Calculated properties

formula & case & theory & remark & result \\
\hline
gas-phase reaction Si(OCH3)3(CH2CH2CH3) + Si(CH3)(OSiH3)3 → Si(CH3)(OCH3)2(CH2CH2CH3) + Si(OCH3)(OSiH3)3 & second reactant: a molecular model of a methyl; surface modeled: a low-k organosilicate & ωB97X-D3(BJ) & - & Si-C bond length in the first product (bond formed by the reaction) 1.86 Å; Si-C Mayer BO (bond formed, product 1) 1.17; net atomic charge of Si in the first product by Hirshfeld partitioning 0.47 e; length of the newly formed Si–O bond in the second product 1.62 Å; MBO(Si–O) for the new bond in the second product 1.24; Hirshfeld charge q(Si) at the reaction site of product 2 0.60 e \\
reactant complex of the gas-phase reaction Al(CH3CH(CH3)O)(CH3)2 + SiH(OSiH3)3 → AlH(CH3CH(CH3)O)(CH3) + Si(CH3)(OSiH3)3 & singlet; second reactant: a molecular model of a hydride; surface modeled: silica & ωB97X-D3(BJ) & - & silicon–carbon distance for the bond that the reaction forms 3.98 Å; silicon-carbon bond order from Mayer analysis for the bond that the reaction forms 0.00 \\
transition state 2 of the aqueous-phase Si(NH₂)₃-CH₂SiH₃ + HF reaction (Si–C scission, cluster model of SiCN) & 3 further explicit waters, etchant at 1 mol/L, associative path; at this point: Si-O forms and H transfer & B3LYP-D4/C-PCM & - & interatomic distance r(Si-C) for the bond to the departing group 1.884 Å; magnitude of the imaginary frequency ν‡ 172 1/cm; interatomic distance r(Si-O) for the developing bond 2.633 Å; angle between the forming bond and the leaving-group bond 167 ° \\
product complex of the gas-phase silylation Al(CH3CH(CH3)O)(CH3)2 + Si2H6 → Al(CH3CH(CH3)O)(SiH3)(CH3) + SiH3CH3 & singlet spin state & ωB97X-D3(BJ) & - & silicon–carbon distance for the bond that the reaction forms 1.86 Å; silicon-carbon bond order from Mayer analysis for the bond that the reaction forms 1.14 \\
Si(CH₃)₄ + HCOOH → Si(CH₃)₃(OCHO) + CH₄ TS (protolysis, gas phase) & reaction path with 2S+1 = 1 & ωB97X-D3(BJ) & - & length of the Si-C bond being cleaved 2.14 Å; Mayer bond order of the scissile silicon–carbon bond 0.62; length of the H-O bond being cleaved 1.38 Å; Mayer bond order of the scissile hydrogen–oxygen bond 0.35; Si···O separation in the nascent bond 2.23 Å; Mayer bond order of the incipient Si···O bond 0.42 \\
the intermediate in the aqueous cleavage of the Si-C bond of Si(CH2SiH3)2(OH)-CH2SiH3 (a cluster model of SiC or SiCO) by F⁻ & 3 further explicit waters, etchant at 1 mol/L, associative path; at this point: adduct & B3LYP-D4/C-PCM & - & interatomic distance r(Si-C) for the bond to the departing group 1.904 Å; new-bond length d(Si–F) 1.804 Å; angle between the newly formed bond and the leaving-group bond 89 ° \\
gaseous Si(tBu)F3 & - & PBE0-D3(BJ) & - & R(Si-C), central atom-ligand 1.850 Å; R(Si-F), central atom-ligand 1.582 Å; q(Si) of the central atom, IAO 1.91 e; Q_Bader of the central Si 3.19 e \\
the first transition state in the aqueous oxidation of the Si-C bond of SiF3-CH3 (a cluster model of a low-k organosilicate) by H2O2 with F⁻ & 3 further explicit waters, etchant at 1 mol/L, its parts already together, multistep oxidation; at this point: Si-O forms and H transfer & B3LYP-D4/C-PCM & - & interatomic distance r(Si-C) for the bond to the departing group 1.838 Å; magnitude of the imaginary frequency ν‡ 127 1/cm; interatomic distance r(Si-O) for the developing bond 2.268 Å; angle between the forming bond and the leaving-group bond 82 ° \\
gaseous SiMeF3⁻ & doublet, anion of: trifluoro(methyl)silane & ωB97X-D3(BJ) & the ion is at best metastable & distance between Si and C 1.901 Å; smallest silicon–fluorine internuclear separation (central atom to ligand) 1.655 Å; longest center-to-ligand Si–F distance 1.709 Å; smallest angle subtended at silicon by its carbon and fluorine neighbours 96 °; largest angle subtended at Si by C and F 105 °; smallest fluorine–silicon–fluorine angle 93 ° \\
the reactant complex of the gas-phase ligand exchange Si(CH3)3(N(CH3)2) + BH3 → SiH(CH3)2(N(CH3)2) + BH2CH3 & singlet & ωB97X-D3(BJ) & - & r(Si–C) of the scissile bond 1.86 Å; Mayer bond index of the Si-C bond that the reaction cleaves 1.20; r(B–H) of the scissile bond 1.22 Å; Mayer bond index of the B-H bond that the reaction cleaves 0.94; silicon–hydrogen distance for the bond that the reaction forms 2.87 Å; silicon-hydrogen bond order from Mayer analysis for the bond that the reaction forms 0.00 \\
the first transition state in the aqueous cleavage of the Si-C bond of Si(OH)3-CH2NH2 (a cluster model of a low-k film, as made or after a plasma) by acid hydrolysis with H3O⁺ & 3 further explicit waters, etchant at 1 mol/L, associative path; at this point: Si-O forms & B3LYP-D4/C-PCM & - & interatomic distance r(Si-C) for the bond to the departing group 1.888 Å; magnitude of the imaginary frequency ν‡ 104 1/cm; interatomic distance r(Si-O) for the developing bond 2.263 Å; angle between the forming bond and the leaving-group bond 79 ° \\
reactant complex of the gas-phase ligand exchange Si(CH3)3(N(CH3)2) + SiH2Cl2 → SiCl(CH3)2(N(CH3)2) + SiH2ClCH3 & singlet spin state & ωB97X-D3(BJ) & - & silicon–carbon distance for the bond that the reaction forms 3.62 Å; silicon-carbon bond order from Mayer analysis for the bond that the reaction forms 0.00 \\